Simulation summary

Compound  Case  Functional  Remark  Result
InGaZnO4 (amorphous, low density, 5.53 g/cm³)  O atom (bonded to 3 In and 1 Zn at 1.94 to 2.18 Å), quenched structure 8, no defects  r2SCAN  such values missed their lab check; a learned potential made the glass  quadrupole coupling C_Q of ¹⁷O -2.39 MHz; field-gradient asymmetry η 0.46
amorphous 2:1:2 indium-gallium-zinc oxide  O atom (bonded to 3 In and 1 Zn; 3.05 Å from the defect) at an O vacancy holding one H (charge -1; as H on metal; the missing O was bonded to 2 In, 1 Ga and 1 Zn; nearest metals Zn at 1.9 Å, In at 2.0 Å, In at 2.5 Å, Ga at 2.6 Å and Zn at 3.2 Å)  HSE06 on r²SCAN geometries  such values missed their lab check; a learned potential made the glass; metals trap two of the electrons, and in HSE06 such forms are almost never as stable as charge +1  quadrupole coupling C_Q of ¹⁷O 2.35 MHz
amorphous 1:2:1 indium-gallium-zinc oxide  O atom (bonded to 1 In and 2 Ga at 1.83 to 2.18 Å), quenched structure 3, no defects  r2SCAN  such values missed their lab check; a learned potential made the glass  quadrupole coupling C_Q of ¹⁷O 5.25 MHz; field-gradient asymmetry η 0.30
amorphous indium zinc oxide with an atomic In:Zn ratio of 1:2  O atom (bonded to 1 In and 3 Zn; 3.72 Å from the defect) at an O vacancy (charge 0; the missing O was bonded to 3 In and 1 Zn; nearest metals In at 1.2 Å, Zn at 2.1 Å, In at 2.3 Å, In at 3.1 Å and In at 3.2 Å)  HSE06 on r²SCAN geometries  such values missed their lab check; a learned potential made the glass; the structure isn't a minimum in HSE06; the sign means little, as η is near 1  quadrupole coupling C_Q of ¹⁷O -1.90 MHz
amorphous In-Ga-Zn oxide (In:Ga:Zn = 2:1:1)  O atom (bonded to 3 In; 3.12 Å from the defect) at an O vacancy holding one H (charge +1; as H on metal; the missing O was bonded to 4 In; nearest metals In at 2.0 Å, In at 2.3 Å, In at 2.5 Å, In at 2.7 Å and In at 3.6 Å)  r2SCAN  such values missed their lab check; a learned potential made the glass  quadrupole coupling C_Q of ¹⁷O 4.79 MHz; field-gradient asymmetry η 0.34
amorphous 1:1:2 indium-gallium-zinc oxide  O atom (bonded to 1 In, 1 Ga and 1 Zn; to 1 In, 1 Ga and 2 Zn without the defect; 1.88 Å from the defect) at interstitial H (charge -1; as a hydroxyl; nearest metals In at 2.5 Å, In at 2.6 Å, In at 2.8 Å, Zn at 2.8 Å and Ga at 3.0 Å)  HSE06 on r²SCAN geometries  such values missed their lab check; a learned potential made the glass; metals trap two of the electrons, and in HSE06 such forms are almost never as stable as charge +1; includes a lasting rearrangement of the glass  quadrupole coupling C_Q of ¹⁷O 3.72 MHz
amorphous indium gallium oxide with an atomic In:Ga ratio of 3:1  O atom (bonded to 3 In at 2.08 to 2.21 Å), quenched structure 2, no defects  HSE06 on r²SCAN geometries  such values missed their lab check; a learned potential made the glass  quadrupole coupling C_Q of ¹⁷O 5.39 MHz
amorphous 2:1:3 indium-gallium-zinc oxide  O atom (bonded to 4 Zn at 1.92 to 2.00 Å), quenched structure 2, no defects  LAK on r²SCAN geometries  such values missed their lab check; a learned potential made the glass  quadrupole coupling C_Q of ¹⁷O 2.00 MHz
amorphous 1:3:6 indium-gallium-zinc oxide  O atom (bonded to 4 Zn; 3.81 Å from the defect) at interstitial H (charge -1; as a hydroxyl; nearest metals Zn at 2.4 Å, Zn at 2.5 Å, Zn at 2.6 Å, Ga at 2.6 Å and Zn at 3.0 Å)  HSE06 on r²SCAN geometries  such values missed their lab check; a learned potential made the glass; metals trap two of the electrons, and in HSE06 such forms are almost never as stable as charge +1; includes a lasting rearrangement of the glass  quadrupole coupling C_Q of ¹⁷O 2.52 MHz
glassy In2O3  O atom (bonded to 3 In at 2.10 to 2.12 Å), quenched structure 4, no defects  LAK on r²SCAN geometries  such values missed their lab check; a learned potential made the glass  quadrupole coupling C_Q of ¹⁷O 4.41 MHz
amorphous 10:1:1 indium-gallium-zinc oxide  O atom (bonded to 4 In; 2.77 Å from the defect) at an O vacancy (charge +2; the missing O was bonded to 2 In, 1 Ga and 1 Zn; nearest metals Zn at 1.9 Å, In at 2.3 Å, In at 2.5 Å, Ga at 2.5 Å and Ga at 3.6 Å)  LAK on r²SCAN geometries  such values missed their lab check; a learned potential made the glass  quadrupole coupling C_Q of ¹⁷O 1.65 MHz
amorphous 5:1:6 indium-gallium-zinc oxide  O atom (bonded to 3 In; 2.36 Å from the defect) at interstitial H (charge -1; as a hydroxyl; nearest metals Zn at 2.4 Å, In at 2.6 Å, In at 2.8 Å, In at 2.9 Å and In at 3.1 Å)  LAK on r²SCAN geometries  such values missed their lab check; a learned potential made the glass; metals trap two of the electrons, and in HSE06 such forms are almost never as stable as charge +1; includes a lasting rearrangement of the glass  quadrupole coupling C_Q of ¹⁷O 2.46 MHz